Computed values

Crystal & Symmetry & Functional & Orbital-resolved DOS at E_F for Hf 5d (eV⁻¹ per Hf atom) & Orbital-resolved DOS at E_F for Ti 3d (eV⁻¹ per Ti atom) & Orbital-resolved DOS at E_F for C 2p (eV⁻¹ per C atom) \\
\hline
Hf2Ti3C4 (hafnium titanium carbide) & C2/m & r²SCAN & 0.36 & 0.41 & 0.066 \\